MACE-MPA-0 (machine-learned potential) predicts that titanium molybdenum carbide (TiMoC) (P3m1, trigonal) has a volume of 12.3 Å^3/atom.